Relaxed structures from a DFT study of a Ga vacancy near the interface of HfO2 on GaAs(110)

They can include metastable forms and reference structures, such as a clean host or a free molecule. Learned potentials proposed many of the starting structures, and made any amorphous part.

A periodic cell (As48Ga47H4Hf39O78, charge +2, net moment 1 μB), relaxed in r2SCAN:
216
Lattice="11.3358 0 0 0 12.0234 0 -0.0142 0.5917 27.5038" pbc="T T T"
Ga 8.22 2.27 0.063
As 1.272 0.12 0.285
As 6.917 4.372 0.275
Ga 2.864 2.043 0.423
As 1.361 4.023 0.436
Ga 2.643 10.149 0.537
Ga 8.737 10.352 0.473
Ga 8.542 6.15 0.625
As 7.371 8.301 0.639
Ga 2.617 6.032 0.775
As 1.299 8.086 0.779
Ga 5.921 0.214 2.179
As 9.814 2.168 2.177
Ga 0.011 0.224 2.349
As 4.381 10.245 2.276
As 4.335 2.119 2.413
Ga 11.306 4.072 2.409
Ga 5.716 4.16 2.396
As 4.364 6.224 2.439
Ga 5.768 8.245 2.498
As 10.006 6.147 2.567
As 10.017 10.216 2.563
Ga 0.038 8.188 2.843
Ga 8.54 2.154 4.288
Ga 3.146 10.587 4.323
As 1.407 0.229 4.402
As 7.116 0.158 4.354
Ga 2.969 2.153 4.44
As 1.441 4.12 4.394
As 7.106 4.15 4.426
Ga 3.088 5.878 4.441
Ga 8.512 6.148 4.475
As 7.148 8.191 4.489
Ga 8.541 10.211 4.477
As 9.939 2.167 6.325
As 0.135 8.16 6.276
Ga 5.717 0.172 6.365
Ga 0.059 4.165 6.423
Ga 5.705 4.153 6.44
Ga 5.712 8.199 6.446
As 4.251 10.178 6.427
Ga 0.055 0.169 6.475
As 4.287 2.16 6.481
As 4.278 6.202 6.498
As 9.939 6.196 6.491
As 9.962 10.146 6.506
Ga 8.52 2.174 8.347
As 1.46 4.169 8.4
As 7.098 4.183 8.441
Ga 2.798 10.215 8.435
As 7.135 12.161 8.352
As 1.408 0.19 8.504
Ga 2.863 2.159 8.485
Ga 2.83 6.182 8.498
Ga 8.494 6.207 8.507
As 1.38 8.179 8.47
As 7.068 8.199 8.477
Ga 8.546 10.148 8.543
As 9.957 2.199 10.329
Ga 5.669 12.175 10.334
Ga 0.052 4.186 10.384
Ga 5.618 4.183 10.438
As 4.172 10.205 10.449
As 4.248 2.148 10.482
As 4.235 6.213 10.506
As 9.918 6.158 10.47
Ga 0.001 8.14 10.548
Ga 5.623 8.233 10.469
As 9.982 10.167 10.53
Ga 0.009 12.213 10.563
Ga 8.47 2.28 12.248
As 7.256 12.183 12.201
As 1.512 4.164 12.332
As 7.007 4.199 12.432
Ga 8.361 6.215 12.377
As 1.443 8.115 12.548
As 7.008 8.232 12.454
Ga 8.546 10.127 12.521
Ga 2.715 10.213 12.498
Ga 2.902 2.131 12.591
As 1.352 12.237 12.642
Ga 2.95 6.141 12.651
Ga 5.653 12.11 13.934
Ga 11.306 4.494 14.15
As 9.991 2.34 14.188
As 9.661 6.243 14.403
Ga 11.16 8.199 14.412
As 4.142 10.232 14.399
Ga 5.673 4.17 14.532
Ga 5.626 8.25 14.508
As 4.328 2.073 14.566
Ga 11.097 12.237 14.637
As 4.276 6.192 14.735
As 9.778 10.196 14.674
H 8.938 2.409 15.272
O 1.152 5.063 15.409
O 6.473 11.684 15.584
H 6.591 8.473 15.711
O 7.009 4.139 15.941
O 0.394 8.028 16.296
O 0.071 0.734 16.503
Hf 4.363 11.936 16.621
Hf 8.318 5.632 16.733
Hf 1.56 6.261 16.815
O 8.656 7.9 17.202
O 9.055 3.834 17.296
Hf 10.237 9.071 17.332
O 6.518 6.315 17.425
Hf 7.235 11.63 17.371
O 3.077 1.201 17.464
O 5.848 1.209 17.455
O 2.726 10.762 17.473
Hf 10.382 2.349 17.645
Hf 6.919 2.88 17.609
O 3.233 7.5 17.622
O 8.524 1.326 17.668
O 2.884 4.928 17.693
O 5.088 3.797 17.849
O 5.37 10.522 17.772
O 8.979 10.669 17.799
O 0.224 5.544 18.03
Hf 4.631 5.953 18.015
Hf 1.289 12.204 18.053
O 1.076 2.476 18.196
Hf 3.202 3.033 18.373
Hf 3.699 9.306 18.47
O 8.71 5.965 18.74
O 0.061 10.432 18.674
Hf 7.418 7.588 18.924
O 10.625 7.95 19.05
O 10.803 0.947 19.126
O 5.274 7.777 19.233
O 7.251 11.809 19.476
O 7.155 3.232 19.648
Hf 10.545 5.941 19.632
Hf 9.324 11.699 19.596
O 10.415 3.475 19.665
O 2.15 9.076 19.858
O 7.699 9.294 19.875
O 1.926 0.684 19.981
O 4.336 2.151 20.035
O 2.246 3.763 20.043
O 4.906 5.244 19.979
O 4.195 10.385 20.213
Hf 0.717 2.42 20.431
Hf 0.162 9.166 20.368
Hf 6.274 10.494 20.63
O 7.25 6.836 20.822
Hf 8.775 3.401 20.92
O 8.931 1.261 20.971
Hf 5.525 3.462 20.952
O 0.667 6.398 21.037
O 10.13 10.611 21.086
Hf 3.491 0.592 21.23
O 9.411 5.291 21.223
Hf 5.258 6.812 21.255
Hf 2.266 5.173 21.547
O 3.286 7.077 21.451
O 5.429 12.119 21.603
O 10.043 8.045 21.687
Hf 3.123 9.173 21.732
O 5.291 8.841 21.874
O 0.166 1.286 22.085
O 0.897 3.702 22.115
O 7.216 4.347 22.108
O 4.103 4.28 22.237
O 1.137 8.934 22.236
O 7.534 10.857 22.334
O 2.896 1.865 22.588
Hf 8.186 6.269 22.565
O 3.066 11.065 22.572
O 5.938 2.325 22.705
Hf 9.195 9.583 22.736
Hf 9.668 0.905 22.858
O 9.322 2.999 22.851
Hf 0.205 7.257 23.054
O 5.869 6.514 23.179
O 7.748 8.27 23.338
O 1.778 5.9 23.376
Hf 6.267 12.276 23.393
O 10.001 6.059 23.61
Hf 0.955 2.417 23.74
O 10.042 11.146 23.796
Hf 5.816 8.663 23.904
O 3.538 8.82 23.936
O 7.913 1.144 24.049
Hf 4.225 3.046 23.951
Hf 7.584 3.189 23.983
O 10.252 8.604 24.194
O 5.544 10.611 24.306
O 4.602 0.965 24.493
O 7.815 5.327 24.471
O 10.72 1.454 24.616
Hf 3.43 11.394 24.552
O 1.723 12.433 24.67
O 2.432 3.212 24.847
O 4.003 5.054 24.769
O 0.189 4.227 24.901
O 5.919 3.545 25.017
Hf 5.816 5.699 25.165
O 0.894 7.279 25.182
Hf 2.035 5.253 25.271
Hf 9.816 5.089 25.358
O 0.972 9.864 25.368
Hf 11.303 11.672 25.378
O 5.685 7.635 25.562
Hf 2.577 8.536 25.651
O 8.816 3.373 25.78
Hf 10.748 8.57 26.083
O 3.429 10.312 26.314
O 3.122 6.768 26.429
O 9.76 6.766 26.578
O 10.022 10.434 26.604
H 3.927 2.613 26.8
H 6.445 8.837 26.954
As 7.079 0.692 27.492

A periodic cell (As48Ga47H4Hf39O78, charge +2, net moment 1 μB), relaxed in r2SCAN:
216
Lattice="11.3358 0 0 0 12.0234 0 -0.0142 0.5917 27.5038" pbc="T T T"
Ga 8.184 2.273 0.086
As 1.26 0.114 0.302
As 6.879 4.375 0.289
Ga 2.847 2.045 0.434
As 1.341 4.03 0.441
Ga 8.677 10.376 0.449
Ga 8.487 6.161 0.605
As 7.326 8.318 0.643
Ga 2.653 10.154 0.572
Ga 2.622 6.026 0.804
As 1.295 8.08 0.751
Ga 5.856 0.182 2.199
As 9.81 2.176 2.182
Ga 0.024 0.243 2.385
As 4.32 2.12 2.419
Ga 11.308 4.076 2.436
Ga 5.66 4.186 2.415
As 4.303 10.241 2.378
As 9.946 6.128 2.535
As 4.309 6.219 2.521
Ga 5.691 8.245 2.485
As 9.956 10.27 2.522
Ga 11.199 8.205 2.671
Ga 8.534 2.156 4.289
As 1.443 0.222 4.415
As 7.104 0.167 4.357
Ga 2.945 2.158 4.431
As 1.474 4.141 4.389
As 7.099 4.153 4.422
Ga 8.504 10.203 4.45
Ga 2.878 10.259 4.41
Ga 2.829 6.18 4.486
Ga 8.468 6.174 4.452
As 7.1 8.2 4.478
As 1.412 8.22 4.559
As 9.942 2.186 6.333
Ga 0.071 0.203 6.446
Ga 5.715 0.175 6.368
Ga 0.06 4.183 6.366
Ga 5.716 4.158 6.437
As 9.963 6.222 6.419
As 4.26 10.21 6.431
As 9.987 10.17 6.446
As 4.297 2.17 6.466
As 4.304 6.211 6.456
Ga 5.701 8.238 6.468
As 0.169 8.204 6.713
Ga 8.547 2.185 8.35
As 7.158 12.177 8.349
As 1.46 4.183 8.382
As 7.131 4.196 8.434
Ga 8.536 6.219 8.437
Ga 2.832 10.165 8.438
Ga 2.896 2.139 8.465
Ga 3.103 5.933 8.516
As 7.111 8.21 8.467
Ga 8.575 10.167 8.476
As 1.431 12.187 8.491
As 10.002 2.209 10.328
Ga 5.71 12.179 10.33
Ga 0.113 4.183 10.401
Ga 5.678 4.17 10.434
As 9.959 6.147 10.43
As 4.278 2.154 10.475
Ga 5.686 8.271 10.461
As 4.201 10.211 10.463
As 10.033 10.2 10.479
As 4.301 6.239 10.571
Ga 0.085 12.243 10.56
Ga 11.217 8.15 10.848
As 7.308 12.19 12.201
Ga 8.532 2.282 12.255
As 1.552 4.159 12.355
As 7.057 4.196 12.435
Ga 8.397 6.223 12.377
As 7.058 8.245 12.451
Ga 8.597 10.136 12.52
Ga 2.776 10.245 12.51
Ga 2.955 2.127 12.593
As 1.514 8.131 12.624
Ga 2.986 6.117 12.704
As 1.39 12.248 12.661
Ga 5.708 12.104 13.945
As 10.033 2.358 14.207
Ga 0.009 4.511 14.17
As 9.686 6.248 14.411
As 4.192 10.231 14.415
Ga 5.72 4.172 14.54
Ga 11.177 8.207 14.462
Ga 5.682 8.255 14.514
As 4.383 2.07 14.56
As 9.804 10.21 14.679
Ga 11.127 12.249 14.658
As 4.34 6.196 14.755
H 8.975 2.43 15.285
O 1.206 5.126 15.394
O 6.513 11.691 15.597
H 6.654 8.476 15.711
O 7.037 4.141 15.952
O 0.407 8.043 16.328
O 0.083 0.735 16.519
Hf 4.377 11.943 16.639
Hf 8.334 5.644 16.756
Hf 1.563 6.272 16.857
O 8.668 7.899 17.219
O 9.063 3.841 17.319
O 6.529 6.314 17.434
Hf 10.245 9.076 17.365
Hf 7.247 11.636 17.394
O 3.082 1.21 17.464
O 5.855 1.212 17.469
O 2.739 10.768 17.485
Hf 6.928 2.885 17.626
O 3.236 7.502 17.632
O 8.531 1.334 17.686
Hf 10.39 2.358 17.674
O 2.885 4.933 17.718
O 5.092 3.8 17.846
O 5.38 10.526 17.778
O 8.99 10.675 17.812
O 0.2 5.53 18.024
Hf 4.64 5.953 18.029
Hf 1.299 12.206 18.07
O 1.084 2.479 18.211
Hf 3.211 3.034 18.394
Hf 3.707 9.308 18.488
O 0.07 10.432 18.692
O 8.711 5.969 18.761
Hf 7.417 7.59 18.946
O 10.812 0.947 19.143
O 10.641 7.945 19.062
O 5.278 7.775 19.239
O 7.258 11.808 19.496
Hf 9.332 11.702 19.619
O 7.159 3.234 19.662
O 10.422 3.474 19.682
Hf 10.548 5.933 19.651
O 2.158 9.078 19.87
O 7.708 9.297 19.888
O 1.937 0.686 19.992
O 4.344 2.152 20.043
O 4.919 5.24 19.986
O 2.252 3.761 20.061
O 4.207 10.382 20.225
Hf 0.17 9.162 20.39
Hf 0.725 2.418 20.454
Hf 6.282 10.494 20.654
O 7.249 6.838 20.838
Hf 8.777 3.401 20.941
O 8.936 1.26 20.984
Hf 5.531 3.46 20.974
O 0.673 6.395 21.042
O 10.138 10.61 21.101
O 9.411 5.292 21.236
Hf 3.496 0.595 21.25
Hf 5.258 6.802 21.276
O 3.288 7.075 21.459
Hf 2.267 5.172 21.567
O 5.431 12.118 21.62
O 10.048 8.045 21.693
Hf 3.129 9.172 21.749
O 5.295 8.835 21.886
O 0.164 1.286 22.101
O 0.89 3.704 22.127
O 7.218 4.345 22.122
O 4.11 4.289 22.249
O 1.144 8.927 22.248
O 7.535 10.857 22.35
O 2.893 1.875 22.592
Hf 8.182 6.269 22.587
O 3.064 11.067 22.582
O 5.934 2.323 22.719
Hf 9.197 9.581 22.749
Hf 9.665 0.902 22.878
O 9.32 2.999 22.868
Hf 0.203 7.253 23.071
O 5.872 6.51 23.193
O 1.776 5.897 23.39
O 7.748 8.269 23.35
Hf 6.261 12.276 23.416
O 9.996 6.055 23.624
Hf 0.944 2.423 23.759
O 10.036 11.145 23.81
Hf 5.811 8.659 23.921
O 3.536 8.819 23.946
Hf 4.22 3.048 23.967
Hf 7.585 3.188 24.007
O 7.91 1.143 24.064
O 10.256 8.602 24.194
O 5.538 10.609 24.318
O 4.591 0.964 24.5
O 7.81 5.327 24.488
O 10.711 1.454 24.63
Hf 3.418 11.393 24.57
O 1.718 12.443 24.68
O 3.999 5.054 24.787
O 2.426 3.216 24.855
O 0.182 4.226 24.91
O 5.914 3.541 25.027
Hf 5.811 5.693 25.193
O 0.887 7.278 25.186
Hf 2.03 5.256 25.292
Hf 9.811 5.088 25.378
O 0.963 9.871 25.358
Hf 11.301 11.674 25.399
O 5.679 7.631 25.573
Hf 2.565 8.539 25.664
O 8.806 3.374 25.799
Hf 10.737 8.575 26.089
O 3.419 10.312 26.328
O 3.114 6.774 26.444
O 9.736 6.781 26.573
O 10.004 10.431 26.607
H 3.904 2.62 26.803
H 6.401 8.867 26.959
As 7.014 0.704 27.493

A periodic cell (As48Ga47H4Hf39O78, charge +3), relaxed in r2SCAN:
216
Lattice="11.3358 0 0 0 12.0234 0 -0.0142 0.5917 27.5038" pbc="T T T"
Ga 8.223 2.272 0.041
As 1.287 0.131 0.271
As 6.901 4.356 0.265
Ga 2.9 2.038 0.426
As 1.377 3.999 0.429
Ga 8.693 10.364 0.418
Ga 2.671 10.188 0.539
Ga 8.513 6.131 0.592
As 7.362 8.293 0.624
Ga 2.646 5.982 0.789
As 1.385 8.084 0.834
Ga 5.943 0.217 2.189
As 9.818 2.163 2.18
Ga 0.059 0.253 2.34
As 4.405 10.251 2.281
As 4.351 2.114 2.427
Ga 0.019 4.033 2.406
Ga 5.742 4.149 2.407
Ga 10.972 8.195 2.354
As 4.387 6.212 2.45
Ga 5.777 8.242 2.497
As 9.943 6.059 2.574
As 9.935 10.311 2.56
Ga 8.561 2.147 4.306
Ga 3.208 10.634 4.339
As 1.416 0.213 4.412
As 7.121 0.162 4.372
As 1.45 4.114 4.409
As 7.118 4.135 4.445
Ga 2.979 2.143 4.451
Ga 3.162 5.801 4.466
Ga 8.494 6.148 4.53
As 7.14 8.185 4.497
Ga 8.519 10.202 4.533
As 9.948 2.16 6.34
As 0.138 8.155 6.292
Ga 5.726 0.176 6.388
Ga 0.065 4.156 6.442
As 4.268 10.179 6.444
Ga 0.063 0.166 6.492
As 4.287 2.152 6.495
Ga 5.719 4.133 6.463
As 4.3 6.186 6.525
As 9.95 6.193 6.517
Ga 5.718 8.194 6.465
As 9.973 10.137 6.531
Ga 8.529 2.167 8.366
As 1.461 4.159 8.413
Ga 2.796 10.215 8.441
As 7.142 12.159 8.366
As 1.409 0.186 8.516
Ga 2.866 2.152 8.503
As 7.106 4.171 8.457
Ga 2.827 6.169 8.508
Ga 8.491 6.199 8.528
As 1.374 8.173 8.455
As 7.071 8.194 8.491
Ga 8.544 10.143 8.564
As 9.961 2.195 10.343
Ga 5.666 12.169 10.343
Ga 0.052 4.181 10.399
Ga 5.612 4.179 10.449
As 4.248 2.143 10.493
As 4.231 6.212 10.513
As 9.917 6.151 10.482
Ga 11.327 8.135 10.548
Ga 5.618 8.23 10.481
As 4.167 10.198 10.453
As 9.982 10.164 10.541
Ga 0.009 12.21 10.58
As 7.254 12.181 12.204
Ga 8.463 2.28 12.257
As 1.513 4.162 12.34
As 7.003 4.199 12.437
Ga 8.356 6.214 12.386
As 1.441 8.113 12.54
As 7.005 8.231 12.46
Ga 8.541 10.126 12.531
Ga 2.71 10.21 12.505
Ga 2.899 2.13 12.602
Ga 2.945 6.14 12.661
As 1.352 12.235 12.651
Ga 5.648 12.112 13.934
As 9.987 2.342 14.192
Ga 11.302 4.494 14.154
As 9.661 6.244 14.405
Ga 11.157 8.2 14.408
As 4.141 10.231 14.401
Ga 5.669 4.173 14.537
Ga 5.624 8.253 14.515
As 4.327 2.075 14.57
Ga 11.093 12.239 14.639
As 4.275 6.196 14.738
As 9.778 10.197 14.674
H 8.935 2.41 15.278
O 1.153 5.065 15.406
O 6.47 11.685 15.581
H 6.593 8.475 15.715
O 7.007 4.144 15.941
O 0.395 8.032 16.29
O 0.071 0.74 16.501
Hf 4.363 11.941 16.622
Hf 8.316 5.636 16.732
Hf 1.56 6.266 16.81
O 8.658 7.904 17.199
O 9.051 3.838 17.298
Hf 10.238 9.074 17.327
O 6.518 6.321 17.427
Hf 7.236 11.635 17.366
O 3.079 1.207 17.464
O 5.85 1.213 17.452
O 2.725 10.768 17.47
Hf 10.383 2.356 17.641
Hf 6.92 2.884 17.608
O 3.234 7.505 17.62
O 8.528 1.329 17.669
O 2.885 4.933 17.688
O 5.372 10.527 17.777
O 8.977 10.669 17.795
O 5.09 3.803 17.854
O 0.226 5.547 18.027
Hf 4.629 5.958 18.013
Hf 1.291 12.213 18.05
O 1.078 2.481 18.194
Hf 3.203 3.04 18.37
Hf 3.696 9.313 18.465
O 8.712 5.971 18.739
O 0.057 10.442 18.673
Hf 7.422 7.596 18.919
O 10.631 7.955 19.046
O 10.806 0.957 19.125
O 5.275 7.785 19.235
O 7.254 11.815 19.472
O 7.154 3.237 19.648
Hf 10.546 5.944 19.627
Hf 9.328 11.706 19.584
O 10.418 3.483 19.663
O 2.147 9.08 19.856
O 7.701 9.297 19.882
O 1.925 0.688 19.981
O 4.334 2.156 20.038
O 2.246 3.769 20.04
O 4.892 5.249 19.983
O 4.188 10.395 20.21
Hf 0.718 2.425 20.425
Hf 0.161 9.177 20.361
Hf 6.27 10.503 20.616
O 7.25 6.837 20.817
Hf 8.776 3.404 20.913
Hf 5.524 3.469 20.947
O 8.932 1.266 20.968
O 0.667 6.398 21.042
O 10.127 10.621 21.083
Hf 3.491 0.595 21.227
O 9.412 5.294 21.221
Hf 5.257 6.828 21.241
Hf 2.275 5.174 21.543
O 3.285 7.084 21.455
O 5.429 12.123 21.599
O 10.043 8.05 21.679
Hf 3.119 9.18 21.724
O 5.288 8.852 21.872
O 0.168 1.29 22.083
O 0.904 3.706 22.117
O 7.216 4.348 22.105
O 4.1 4.274 22.242
O 1.134 8.943 22.238
O 7.531 10.858 22.331
O 2.894 1.862 22.596
Hf 8.187 6.269 22.555
O 3.071 11.068 22.575
O 5.939 2.326 22.705
Hf 9.19 9.592 22.719
Hf 9.669 0.909 22.849
O 9.324 3.002 22.849
Hf 0.207 7.255 23.033
O 5.867 6.52 23.17
O 7.75 8.271 23.331
O 1.78 5.907 23.375
Hf 6.27 12.277 23.386
O 10.003 6.066 23.606
Hf 0.961 2.416 23.731
O 10.047 11.145 23.792
Hf 4.224 3.044 23.95
Hf 5.825 8.669 23.893
O 3.537 8.828 23.933
O 7.915 1.145 24.046
Hf 7.579 3.189 23.968
O 10.239 8.605 24.19
O 5.547 10.614 24.311
O 4.605 0.965 24.494
O 7.816 5.327 24.464
Hf 3.442 11.391 24.548
O 10.725 1.454 24.615
O 1.725 12.417 24.676
O 3.998 5.062 24.77
O 2.433 3.21 24.854
O 0.192 4.231 24.902
O 5.918 3.553 25.012
Hf 5.814 5.704 25.141
O 0.895 7.281 25.19
Hf 9.814 5.089 25.344
Hf 2.032 5.253 25.262
O 0.97 9.852 25.394
Hf 11.301 11.675 25.367
O 5.679 7.64 25.554
Hf 2.586 8.534 25.634
O 8.819 3.372 25.775
Hf 10.751 8.566 26.051
O 3.425 10.302 26.326
O 3.115 6.778 26.45
O 9.763 6.758 26.582
O 10.022 10.431 26.612
H 3.956 2.607 26.8
H 6.428 8.797 26.945
As 7.052 0.709 27.475

A periodic cell (As48Ga47H4Hf39O78, charge +3), relaxed in r2SCAN:
216
Lattice="11.3358 0 0 0 12.0234 0 -0.0142 0.5917 27.5038" pbc="T T T"
Ga 8.17 2.269 0.07
As 1.266 0.113 0.295
As 6.875 4.373 0.286
Ga 2.852 2.042 0.428
As 1.35 4.024 0.444
Ga 8.672 10.37 0.434
Ga 8.486 6.154 0.597
As 7.325 8.311 0.637
Ga 2.65 10.15 0.564
Ga 2.625 6.022 0.8
As 1.301 8.076 0.753
Ga 5.857 0.18 2.187
As 9.808 2.174 2.171
Ga 0.018 0.243 2.364
As 4.332 2.119 2.414
Ga 11.311 4.07 2.423
Ga 5.67 4.186 2.41
As 4.305 10.236 2.372
As 9.951 6.122 2.526
As 4.315 6.215 2.515
Ga 5.692 8.24 2.472
As 9.954 10.268 2.51
Ga 11.191 8.202 2.65
As 7.124 0.169 4.339
Ga 8.547 2.16 4.277
As 1.449 0.232 4.393
Ga 2.96 2.161 4.418
As 1.483 4.137 4.377
As 7.116 4.157 4.417
Ga 8.481 6.182 4.439
Ga 8.509 10.197 4.436
Ga 2.849 10.258 4.373
Ga 2.833 6.175 4.469
As 1.402 8.209 4.545
As 7.102 8.199 4.47
Ga 5.755 0.201 6.347
As 9.95 2.185 6.328
Ga 0.078 4.176 6.348
Ga 0.071 0.194 6.402
Ga 5.738 4.156 6.426
As 4.311 6.204 6.444
As 9.982 6.227 6.417
As 4.307 10.206 6.365
As 9.991 10.159 6.437
As 4.308 2.173 6.46
Ga 5.735 8.208 6.475
As 0.169 8.195 6.696
Ga 8.561 2.187 8.348
As 7.171 12.179 8.347
As 1.452 4.171 8.383
As 7.143 4.195 8.431
Ga 8.554 6.212 8.437
Ga 3.16 10.622 8.427
As 1.398 0.216 8.489
Ga 2.915 2.171 8.464
Ga 3.17 5.831 8.511
As 7.138 8.21 8.463
Ga 8.592 10.172 8.473
As 10.009 2.2 10.328
Ga 5.748 12.206 10.347
Ga 0.123 4.171 10.418
Ga 5.693 4.174 10.438
As 9.953 6.123 10.44
Ga 5.714 8.247 10.443
As 4.286 2.16 10.48
As 4.234 10.209 10.515
As 10.039 10.192 10.479
As 4.299 6.239 10.576
Ga 0.083 12.234 10.605
Ga 11.168 8.128 10.909
As 7.317 12.196 12.22
Ga 8.541 2.29 12.259
As 1.557 4.155 12.364
As 7.057 4.192 12.441
Ga 8.392 6.216 12.389
As 7.059 8.243 12.445
Ga 8.596 10.136 12.525
Ga 2.738 10.249 12.55
Ga 2.964 2.132 12.605
As 1.506 8.124 12.635
Ga 2.985 6.111 12.723
As 1.385 12.261 12.687
Ga 5.704 12.11 13.955
As 10.031 2.367 14.211
Ga 0.009 4.519 14.177
As 9.681 6.248 14.416
As 4.201 10.227 14.41
Ga 11.166 8.208 14.479
Ga 5.685 8.25 14.512
As 4.381 2.073 14.568
Ga 5.72 4.169 14.551
As 9.79 10.21 14.679
Ga 11.103 12.252 14.681
As 4.348 6.195 14.753
H 8.967 2.455 15.282
O 1.218 5.157 15.376
O 6.504 11.686 15.6
H 6.67 8.477 15.694
O 7.034 4.138 15.952
O 0.399 8.051 16.332
O 0.071 0.734 16.524
Hf 4.37 11.937 16.652
Hf 8.327 5.647 16.767
Hf 1.553 6.275 16.869
O 8.661 7.894 17.221
O 9.051 3.841 17.326
O 6.519 6.313 17.433
Hf 10.236 9.073 17.38
Hf 7.244 11.638 17.399
O 3.073 1.208 17.464
O 5.844 1.209 17.472
O 2.733 10.764 17.486
Hf 6.92 2.884 17.63
O 3.226 7.498 17.63
O 8.52 1.335 17.68
Hf 10.38 2.362 17.69
O 2.875 4.931 17.717
O 5.082 3.799 17.842
O 5.373 10.522 17.783
O 8.986 10.676 17.811
O 0.177 5.523 18.012
Hf 4.632 5.948 18.035
Hf 1.291 12.203 18.076
O 1.076 2.475 18.212
Hf 3.201 3.031 18.396
Hf 3.698 9.303 18.494
O 0.063 10.429 18.698
O 8.7 5.969 18.768
Hf 7.406 7.59 18.953
O 10.802 0.944 19.148
O 10.636 7.939 19.065
O 5.268 7.773 19.241
O 7.252 11.807 19.496
Hf 9.326 11.697 19.628
O 7.151 3.23 19.663
O 10.415 3.472 19.685
Hf 10.54 5.925 19.653
O 2.151 9.073 19.873
O 7.705 9.298 19.886
O 1.929 0.684 19.994
O 4.335 2.151 20.042
O 4.913 5.237 19.986
O 2.242 3.76 20.061
O 4.199 10.381 20.228
Hf 0.164 9.156 20.397
Hf 0.719 2.414 20.461
Hf 6.274 10.492 20.656
O 7.24 6.839 20.841
Hf 8.768 3.398 20.944
O 8.929 1.257 20.988
Hf 5.523 3.455 20.974
O 0.665 6.393 21.04
O 10.133 10.605 21.107
O 9.404 5.289 21.237
Hf 3.49 0.591 21.251
Hf 5.248 6.797 21.281
O 3.28 7.072 21.46
Hf 2.26 5.169 21.567
O 5.427 12.118 21.618
O 10.042 8.041 21.695
Hf 3.124 9.17 21.752
O 5.29 8.832 21.886
O 0.158 1.283 22.106
O 0.885 3.701 22.131
O 7.209 4.344 22.121
O 4.104 4.289 22.247
O 1.139 8.924 22.252
O 7.527 10.853 22.352
O 2.887 1.873 22.593
Hf 8.176 6.267 22.587
O 3.06 11.065 22.586
O 5.927 2.322 22.721
Hf 9.19 9.579 22.75
Hf 9.658 0.902 22.883
O 9.312 2.998 22.872
Hf 0.196 7.249 23.07
O 5.865 6.509 23.196
O 1.767 5.895 23.389
O 7.743 8.265 23.353
Hf 6.255 12.274 23.415
O 9.99 6.052 23.623
Hf 0.94 2.418 23.763
O 10.03 11.143 23.813
Hf 5.809 8.66 23.92
O 3.533 8.815 23.944
Hf 4.213 3.047 23.966
Hf 7.573 3.187 24.004
O 7.902 1.141 24.067
O 10.249 8.599 24.196
O 5.531 10.608 24.32
O 4.586 0.964 24.503
O 7.803 5.324 24.488
O 10.706 1.452 24.635
Hf 3.415 11.393 24.57
O 1.712 12.44 24.681
O 3.99 5.055 24.781
O 2.421 3.212 24.861
O 0.177 4.224 24.916
O 5.905 3.542 25.03
Hf 5.801 5.694 25.186
O 0.884 7.275 25.189
Hf 2.024 5.254 25.289
Hf 9.803 5.084 25.374
O 0.962 9.866 25.362
Hf 11.296 11.67 25.394
O 5.672 7.633 25.574
Hf 2.565 8.535 25.658
O 8.798 3.369 25.799
Hf 10.738 8.57 26.086
O 3.417 10.307 26.329
O 3.112 6.771 26.446
O 9.735 6.774 26.576
O 10.002 10.427 26.609
H 3.915 2.616 26.806
H 6.395 8.843 26.956
As 7.007 0.697 27.486
